With a collision-limit estimate on PBE0-D3(BJ), we obtain for the gas-phase reaction Mg(vinyl)Cl → MgCl + vinyl (remark: not checked against measurements) a log10 of an upper bound on the high-pressure rate constant in s⁻¹ (200 °C) of -13.2, a log10 of an upper bound on the high-pressure rate constant in s⁻¹ (300 °C) of -7.8 and a log10 of an upper bound on the high-pressure rate constant in s⁻¹ (400 °C) of -4.0.

With a collision-limit estimate on PBE0-D3(BJ), we obtain for the gas-phase reaction InH3(NMe3) → InH3 + NMe3 (remark: not checked against measurements) a log10 of an upper bound on the high-pressure rate constant in s⁻¹ (200 °C) of 7.7, a log10 of an upper bound on the high-pressure rate constant in s⁻¹ (300 °C) of 9.3 and a log10 of an upper bound on the high-pressure rate constant in s⁻¹ (400 °C) of 10.4.

Calculations on the gas-phase reaction ZnMe(hfac) → ZnMe + hfac (hfac: hexafluoroacetylacetonato) with a collision-limit estimate on ωB97M(2)//PBE0-D3(BJ) (remark: not checked against measurements) yield a log10 of an upper bound on the high-pressure rate constant in s⁻¹ (200 °C) of -29.3, a log10 of an upper bound on the high-pressure rate constant in s⁻¹ (300 °C) of -20.8 and a log10 of an upper bound on the high-pressure rate constant in s⁻¹ (400 °C) of -14.8.

Calculations on the gas-phase reaction [Be(NH2)2]2 → 2 Be(NH2)2 with a collision-limit estimate on ωB97M-V//PBE0-D3(BJ) (remark: not checked against measurements) yield a log10 of an upper bound on the high-pressure rate constant in s⁻¹ (200 °C) of -3.2, a log10 of an upper bound on the high-pressure rate constant in s⁻¹ (300 °C) of 0.6 and a log10 of an upper bound on the high-pressure rate constant in s⁻¹ (400 °C) of 3.3.

Calculations on the gas-phase reaction La(NMe2)3 → La(NMe2)2 + NMe2 with a collision-limit estimate on ωB97M-V//PBE0-D3(BJ) (remark: not checked against measurements) yield a log10 of an upper bound on the high-pressure rate constant in s⁻¹ (200 °C) of -17.6, a log10 of an upper bound on the high-pressure rate constant in s⁻¹ (300 °C) of -11.1 and a log10 of an upper bound on the high-pressure rate constant in s⁻¹ (400 °C) of -6.5.

Calculations on the gas-phase reaction MoCl5(NH2Me) → MoCl5 + MeNH2 with a collision-limit estimate on CCSD(T)//PBE0-D3(BJ) (remark: not checked against measurements) yield a log10 of an upper bound on the high-pressure rate constant in s⁻¹ (200 °C) of 4.8, a log10 of an upper bound on the high-pressure rate constant in s⁻¹ (300 °C) of 7.2 and a log10 of an upper bound on the high-pressure rate constant in s⁻¹ (400 °C) of 8.8.

Calculations on the gas-phase reaction Ru(CO)4(OH2) → Ru(CO)4 + H2O with a collision-limit estimate on CCSD(T)//PBE0-D3(BJ) (remark: not checked against measurements; at the collision or kT/h limit) yield a log10 of an upper bound on the high-pressure rate constant in s⁻¹ (200 °C) of 13.0 and a log10 of an upper bound on the high-pressure rate constant in s⁻¹ (300 °C) of 13.1.

With a collision-limit estimate on PBE0-D3(BJ), we obtain for the gas-phase reaction IrF2 → IrF + F (remark: not checked against measurements; spin-orbit coupling is treated only roughly) a log10 of an upper bound on the high-pressure rate constant in s⁻¹ (200 °C) of -36.9, a log10 of an upper bound on the high-pressure rate constant in s⁻¹ (300 °C) of -27.5 and a log10 of an upper bound on the high-pressure rate constant in s⁻¹ (400 °C) of -21.0.

With a collision-limit estimate on PBE0-D3(BJ), we obtain for the gas-phase reaction SnCl3(OCH2CF3) → SnCl3 + OCH2CF3 (remark: not checked against measurements) a log10 of an upper bound on the high-pressure rate constant in s⁻¹ (200 °C) of -11.5, a log10 of an upper bound on the high-pressure rate constant in s⁻¹ (300 °C) of -6.0 and a log10 of an upper bound on the high-pressure rate constant in s⁻¹ (400 °C) of -2.1.

With a collision-limit estimate on ωB97M-V//PBE0-D3(BJ), we obtain for the gas-phase reaction ScF2 → ScF + F (remark: not checked against measurements; spin-contaminated; a ground state's spin is unsure) a log10 of an upper bound on the high-pressure rate constant in s⁻¹ (200 °C) of -52.8, a log10 of an upper bound on the high-pressure rate constant in s⁻¹ (300 °C) of -40.9 and a log10 of an upper bound on the high-pressure rate constant in s⁻¹ (400 °C) of -32.5.

Calculations on the gas-phase reaction YCl2(OtBu) → YCl2 + OtBu with a collision-limit estimate on ωB97M(2)//PBE0-D3(BJ) (remark: not checked against measurements) yield a log10 of an upper bound on the high-pressure rate constant in s⁻¹ (200 °C) of -36.7, a log10 of an upper bound on the high-pressure rate constant in s⁻¹ (300 °C) of -27.1 and a log10 of an upper bound on the high-pressure rate constant in s⁻¹ (400 °C) of -20.3.

Calculations on the gas-phase reaction BiCl2(NEtMe) → BiCl2 + NEtMe with a collision-limit estimate on ωB97M(2)//PBE0-D3(BJ) (remark: not checked against measurements) yield a log10 of an upper bound on the high-pressure rate constant in s⁻¹ (200 °C) of -2.0, a log10 of an upper bound on the high-pressure rate constant in s⁻¹ (300 °C) of 1.8 and a log10 of an upper bound on the high-pressure rate constant in s⁻¹ (400 °C) of 4.4.

Calculations on the gas-phase reaction La(triaz)3 → La(triaz)2 + triaz (triaz: 1,3-diisopropyltriazenido) with a collision-limit estimate on r2SCAN-D4//PBE0-D3(BJ) (remark: not checked against measurements; the functionals disagree widely) yield a log10 of an upper bound on the high-pressure rate constant in s⁻¹ (200 °C) of -22.4, a log10 of an upper bound on the high-pressure rate constant in s⁻¹ (300 °C) of -14.7 and a log10 of an upper bound on the high-pressure rate constant in s⁻¹ (400 °C) of -9.2.

With a collision-limit estimate on ωB97M-V//PBE0-D3(BJ), we obtain for the gas-phase reaction [NbF5]2 → 2 NbF5 (remark: not checked against measurements) a log10 of an upper bound on the high-pressure rate constant in s⁻¹ (200 °C) of 8.2, a log10 of an upper bound on the high-pressure rate constant in s⁻¹ (300 °C) of 10.0 and a log10 of an upper bound on the high-pressure rate constant in s⁻¹ (400 °C) of 11.2.

With a collision-limit estimate on ωB97M-V//PBE0-D3(BJ), we obtain for the gas-phase reaction BCl2(NHEt) → BCl2 + NHEt (remark: not checked against measurements) a log10 of an upper bound on the high-pressure rate constant in s⁻¹ (200 °C) of -41.7, a log10 of an upper bound on the high-pressure rate constant in s⁻¹ (300 °C) of -31.0 and a log10 of an upper bound on the high-pressure rate constant in s⁻¹ (400 °C) of -23.5.

With a collision-limit estimate on r2SCAN-D4//PBE0-D3(BJ), we obtain for the gas-phase reaction BiEt → Bi + Et (remark: not checked against measurements) a log10 of an upper bound on the high-pressure rate constant in s⁻¹ (200 °C) of 1.4, a log10 of an upper bound on the high-pressure rate constant in s⁻¹ (300 °C) of 4.0 and a log10 of an upper bound on the high-pressure rate constant in s⁻¹ (400 °C) of 5.9.

With a collision-limit estimate on CCSD(T)//PBE0-D3(BJ), we obtain for the gas-phase reaction [Li(NEt2)]2 → 2 Li(NEt2) (remark: not checked against measurements) a log10 of an upper bound on the high-pressure rate constant in s⁻¹ (200 °C) of -5.2, a log10 of an upper bound on the high-pressure rate constant in s⁻¹ (300 °C) of -1.1 and a log10 of an upper bound on the high-pressure rate constant in s⁻¹ (400 °C) of 1.9.

With a collision-limit estimate on r2SCAN-D4//PBE0-D3(BJ), we obtain for the gas-phase reaction La(hfac)3 → La(hfac)2 + hfac (hfac: hexafluoroacetylacetonato) (remark: not checked against measurements) a log10 of an upper bound on the high-pressure rate constant in s⁻¹ (200 °C) of -26.6, a log10 of an upper bound on the high-pressure rate constant in s⁻¹ (300 °C) of -18.2 and a log10 of an upper bound on the high-pressure rate constant in s⁻¹ (400 °C) of -12.3.

Calculations on the gas-phase reaction ZnHCl → ZnCl + H with a collision-limit estimate on PBE0-D3(BJ) (remark: not checked against measurements) yield a log10 of an upper bound on the high-pressure rate constant in s⁻¹ (200 °C) of -18.7, a log10 of an upper bound on the high-pressure rate constant in s⁻¹ (300 °C) of -12.5 and a log10 of an upper bound on the high-pressure rate constant in s⁻¹ (400 °C) of -8.2.

Calculations on the gas-phase reaction SnMe3(SiH3) → SnMe3 + SiH3 with a collision-limit estimate on r2SCAN-D4//PBE0-D3(BJ) (remark: not checked against measurements) yield a log10 of an upper bound on the high-pressure rate constant in s⁻¹ (200 °C) of -10.3, a log10 of an upper bound on the high-pressure rate constant in s⁻¹ (300 °C) of -5.3 and a log10 of an upper bound on the high-pressure rate constant in s⁻¹ (400 °C) of -1.8.

With a collision-limit estimate on ωB97M-V//PBE0-D3(BJ), we obtain for the gas-phase reaction PH2Br → PH2 + Br (remark: not checked against measurements) a log10 of an upper bound on the high-pressure rate constant in s⁻¹ (200 °C) of -13.1, a log10 of an upper bound on the high-pressure rate constant in s⁻¹ (300 °C) of -8.0 and a log10 of an upper bound on the high-pressure rate constant in s⁻¹ (400 °C) of -4.5.

Calculations on the gas-phase reaction Sn(SiMe3)4 → Sn(SiMe3)3 + SiMe3 with a collision-limit estimate on ωB97M-V//PBE0-D3(BJ) (remark: not checked against measurements) yield a log10 of an upper bound on the high-pressure rate constant in s⁻¹ (200 °C) of -10.8, a log10 of an upper bound on the high-pressure rate constant in s⁻¹ (300 °C) of -5.2 and a log10 of an upper bound on the high-pressure rate constant in s⁻¹ (400 °C) of -1.3.

Calculations on the gas-phase reaction Mg(SiMe3)2 → Mg(SiMe3) + SiMe3 with a collision-limit estimate on ωB97M-V//PBE0-D3(BJ) (remark: not checked against measurements) yield a log10 of an upper bound on the high-pressure rate constant in s⁻¹ (200 °C) of -6.5, a log10 of an upper bound on the high-pressure rate constant in s⁻¹ (300 °C) of -2.0 and a log10 of an upper bound on the high-pressure rate constant in s⁻¹ (400 °C) of 1.1.

Calculations on the gas-phase reaction Ca(mmp)2 → Ca(mmp) + mmp (mmp: 1-methoxy-2-methyl-2-propoxo) with a collision-limit estimate on r2SCAN-D4//PBE0-D3(BJ) (remark: not checked against measurements) yield a log10 of an upper bound on the high-pressure rate constant in s⁻¹ (200 °C) of -27.0, a log10 of an upper bound on the high-pressure rate constant in s⁻¹ (300 °C) of -18.7 and a log10 of an upper bound on the high-pressure rate constant in s⁻¹ (400 °C) of -12.8.